Computed values

MgSn2O3, two-dimensional crystal by PBE → ionization potential 4.75 eV
Sn2BiNbO6, two-dimensional crystal by PBEsol → ionization potential 5.56 eV
InGaNb2S4Se4, two-dimensional crystal, lattice parameters set to ScInNb2S4Se4 values by PW91 → ionization potential 5.49 eV
Sb2Te3, sheet, -3% biaxial strain in its plane by PBE+D3(BJ) → ionization potential 4.50 eV
InSbTe3, sheet, -1% biaxial strain in its plane by PBE (remark: doubtful) → ionization potential 4.69 eV
MgSn3O4, two-dimensional crystal by PBEsol+U (remark: doubtful) → ionization potential 5.38 eV
tin(II) telluride (SnTe), two-dimensional crystal by LDA → ionization potential 4.29 eV
AuBr, sheet, +1% biaxial strain in its plane by PBE0@PBE → ionization potential 6.40 eV
NbWReS6, sheet by r2SCAN → ionization potential 5.92 eV
WMoS4, two-dimensional crystal, lattice parameters set to WMoSe4 values by HSE06@PBE → ionization potential 5.75 eV
ZrSSe, two-dimensional crystal by HSE06 → ionization potential 6.28 eV
tungsten disulphide (WS2), two-dimensional crystal, +1.6% in-plane biaxial strain by PBE → ionization potential 5.64 eV
ZrSnS4, two-dimensional crystal, lattice parameters set to ZrSnSe4 values by revPBE → ionization potential 6.64 eV
molybdenum diselenide (MoSe2), two-dimensional crystal by LDA → ionization potential 5.57 eV
GeS, sheet by HSE06@PBE → ionization potential 5.45 eV
vanadium diselenide (VSe2), two-dimensional crystal by PBEsol → ionization potential 5.56 eV
CdZnCl4, two-dimensional crystal by HSE06 → ionization potential 8.74 eV
Hf2TiSnS8, two-dimensional crystal, +0.8% in-plane biaxial strain by PBE → ionization potential 6.33 eV
tungsten telluride (WTe2), two-dimensional crystal by PBE → ionization potential 4.70 eV
chromium sulfur bromide (CrSBr), two-dimensional crystal by PBE → ionization potential 5.89 eV
HfSn2S6, two-dimensional crystal by LAK → ionization potential 7.15 eV
tin monoselenide (SnSe), two-dimensional crystal, -2% in-plane biaxial strain by PBEsol (remark: doubtful: the k-points may have missed a band edge, or a crossing of bands) → ionization potential 3.98 eV
AlNbAs2Br2, two-dimensional crystal by PBE (remark: doubtful) → ionization potential 5.38 eV
ZrSnS2Se2, two-dimensional crystal by HSE03 (remark: doubtful) → ionization potential 6.36 eV